Computed values

When P substituting for Te in BaLaTe2 (R-3m) (1 in 14) is calculated with r2SCAN+SOC, the density of states within about 0.4 eV of the Fermi energy is 0.464 states/eV per atom.
When V2MoPd (P4/nmm) is calculated with r²SCAN (remark: doubtful: the average over energy may be far from the value at the Fermi level itself, and can even change the other way), the density of states within about 0.4 eV of the Fermi energy is 0.798 states/eV per atom.
When Sc3Zr (P-6m2, hexagonal) is calculated with r2SCAN+SOC, the density of states within about 0.4 eV of the Fermi energy is 1.522 states/eV per atom.
When a zinc-on-silicon substitution in Si2Y (P6/mmm, hexagonal) (1 in 16) is calculated with SCAN, the density of states within about 0.4 eV of the Fermi energy is 0.474 states/eV per atom.
When a neutral S-on-Se antisite in W3VS6Se2 (Imm2) (24-atom cell) is calculated with HSE06+D3(BJ) (remark: doubtful: the cells may be in different spin or electronic states, so their differences needn't come from the stated change), the density of states within about 0.4 eV of the Fermi energy is 0.186 states/eV per atom.
When a lead-on-tin substitution in AgMn2Se4Sn (I-42m, tetragonal) (1 in 4) is calculated with PBEsol, the density of states within about 0.4 eV of the Fermi energy is 0.262 states/eV per atom, the net spin magnetisation per cell is 0.000 Bohr magnetons and the highest spin moment of any atom is 3.895 Bohr magnetons.
When a silicon-on-carbon substitution (next to 2 Ti and 4 Zr) in C3Ti2Zr (I4/mmm, tetragonal) (1 in 15) is calculated with PBEsol, the density of states within about 0.4 eV of the Fermi energy is 0.177 states/eV per atom.
When La2MgSn9 (P4/mmm, tetragonal) is calculated with LDA, the density of states within about 0.4 eV of the Fermi energy is 0.523 states/eV per atom.